Calculated properties

When trigonal Ca2SrO3 in P-3m1 is calculated with DFT (r2SCAN), the crystal density is 4.02 g/cm3, the formation energy with respect to competing phases is 25 meV atom⁻¹ and the cohesive energy Ec is 5.52 eV per atom.
We ran DFT (r2SCAN) on tetragonal GaCo4Mn3 in I4/mmm and found that its crystal density is 8.54 g/cm3, its formation energy with respect to competing phases is 46 meV atom⁻¹, its cohesive energy Ec is 4.09 eV per atom and its electronic DOS g(EF) is 0.62 per eV per atom.
When rhombohedral AgPt4 in R-3m is calculated with DFT (r2SCAN), the crystal density is 18.94 g/cm3, the formation energy with respect to competing phases is 24 meV atom⁻¹, the cohesive energy Ec is 5.13 eV per atom and the electronic DOS g(EF) is 1.24 per eV per atom.
When tetragonal GaAuCd2Se4 in I-42m is calculated with r2SCAN+rVV10, the crystal density is 6.40 g/cm3, the formation energy with respect to competing phases is 70 meV atom⁻¹ and the cohesive energy Ec is 3.07 eV per atom.
We ran DFT (r2SCAN) on Sc2CoP in Amm2 and found that its crystal density is 4.46 g/cm3, its formation energy with respect to competing phases is 36 meV atom⁻¹, its cohesive energy Ec is 5.00 eV per atom and its electronic DOS g(EF) is 0.44 per eV per atom.
When cubic Al16Ni7Hf6 in Fm-3m is calculated with DFT (r2SCAN), the crystal density is 7.45 g/cm3, the formation energy with respect to competing phases is -40 meV atom⁻¹, the cohesive energy Ec is 5.07 eV per atom and the electronic DOS g(EF) is 0.35 per eV per atom.
When tetragonal Zn2GeS4 in I-42m is calculated with DFT (r2SCAN), the crystal density is 3.70 g/cm3, the formation energy with respect to competing phases is 7 meV atom⁻¹ and the cohesive energy Ec is 3.37 eV per atom.
When hexagonal CrScC2 in P63/mmc is calculated with r2SCAN+rVV10, the crystal density is 4.86 g/cm3, the formation energy with respect to competing phases is -8 meV atom⁻¹, the cohesive energy Ec is 6.26 eV per atom and the electronic DOS g(EF) is 0.36 per eV per atom.